First-principles data

crystal	symmetry	case	functional	remark	result
H6AlO4Br	C2/c, no. 15	Te substituting for Br (Te_Br), substitution level 1/4	r²SCAN	-	calculated widest gap near the Fermi level 3.071 eV; calculated gap between filled and empty levels 0.894 eV
BaPtAs2O8	C2/m, no. 12	Sn substituting for As (Sn_As), substitution level 1/6	HSE	-	calculated widest gap near the Fermi level 2.001 eV; calculated gap between filled and empty levels 1.413 eV; net spin moment of the cell 1 μB; largest spin moment on one atom 0.561 μB
IrGeP	Pmn21, no. 31	neutral Ge vacancy (V_Ge), supercell of 24 atoms	HSE	-	calculated widest gap near the Fermi level 0.599 eV; calculated gap between filled and empty levels 0.599 eV
Be2Zn3SSe4	Cm	neutral S interstitial, 30-atom cell	GGA-PBEsol	-	calculated widest gap near the Fermi level 2.241 eV; calculated gap between filled and empty levels 2.241 eV
scheelite strontium tungstate	-	Mn substituting for W (Mn_W), substitution level 1/8	HSE	-	calculated widest gap near the Fermi level 2.225 eV; calculated gap between filled and empty levels 2.225 eV; net spin moment of the cell 1 μB; largest spin moment on one atom 0.868 μB
ordered Sn0.1Si0.9	I-4, no. 82	neutral Sn vacancy (V_Sn), supercell of 40 atoms	HSE	-	calculated widest gap near the Fermi level 0.286 eV; calculated gap between filled and empty levels 0.000 eV; net spin moment of the cell 2 μB; largest spin moment on one atom 0.145 μB
Li2CoGeS4	Pc, no. 7	-	HSE	-	calculated widest gap near the Fermi level 2.994 eV; calculated gap between filled and empty levels 2.994 eV; largest spin moment on one atom 2.585 μB
GaAl4NAs4	Cm, no. 8	Si substituting for As (Si_As) (site 1 of 4), substitution level 1/20	HSE	-	calculated widest gap near the Fermi level 0.831 eV; calculated gap between filled and empty levels 0.000 eV
Bi2InS4I	C2/m, no. 12	As substituting for S (As_S) (next to 1 Bi and 2 In), substitution level 1/24	HSE	-	calculated widest gap near the Fermi level 1.010 eV; calculated gap between filled and empty levels 0.668 eV; net spin moment of the cell 1 μB; largest spin moment on one atom 0.297 μB
Rb2AgCl7	C2/m, no. 12	neutral Ag vacancy (V_Ag), supercell of 40 atoms	r²SCAN	-	calculated widest gap near the Fermi level 0.997 eV; calculated gap between filled and empty levels 0.000 eV
double perovskite Ca2CoWO6	-	neutral Co vacancy (V_Co), supercell of 40 atoms	r²SCAN	-	calculated widest gap near the Fermi level 0.403 eV; calculated gap between filled and empty levels 0.000 eV
Cd3In2O6	R3m, no. 160	Ga substituting for In (Ga_In) (5-fold site), substitution level 1/6	r²SCAN	-	calculated widest gap near the Fermi level 0.474 eV; calculated gap between filled and empty levels 0.474 eV
SrIn2SnO6	R3	Ba substituting for Sr, 1 in 4	AM05	-	calculated widest gap near the Fermi level 1.275 eV; calculated gap between filled and empty levels 1.275 eV
InGa6As7	Imm2, no. 44	-	HSE	-	calculated widest gap near the Fermi level 1.113 eV; calculated gap between filled and empty levels 1.113 eV
SrZnOTe	P21, no. 4	In substituting for Zn (In_Zn), substitution level 1/8	HSE	-	calculated widest gap near the Fermi level 1.145 eV; calculated gap between filled and empty levels 0.698 eV; net spin moment of the cell 1 μB; largest spin moment on one atom 0.144 μB
Ca3ZnMnO6	R-3c, no. 167	Mg substituting for Zn (Mg_Zn), substitution level 1/4	HSE	not the ground state	calculated widest gap near the Fermi level 4.261 eV; calculated gap between filled and empty levels 4.261 eV; net spin moment of the cell 12 μB; largest spin moment on one atom 2.739 μB